First-principles data

## O_As at the Au(001)/GaAs(001) interface, 1.56 × 10¹⁴ atoms per square centimeter
r2SCAN results
remark: an idealized interface; this method failed its lab check on Si and Ge
energy relative to the main interface site (in place of As, in the interior of GaAs): 1.10 eV
energy relative to the main interface site (in place of As, in the eighth atomic layer of GaAs): 1.03 eV
energy relative to the main interface site (in place of As, in the fourth atomic layer of GaAs): 0.68 eV
energy relative to the main interface site (in place of As, in the second atomic layer of GaAs): 0.00 eV

## Pt5Ga3 on InAlAs2(001)
r²SCAN with HSE06 band edges results
remark: this method failed its lab check
electron barrier: 0.42 eV
hole barrier: 0.94 eV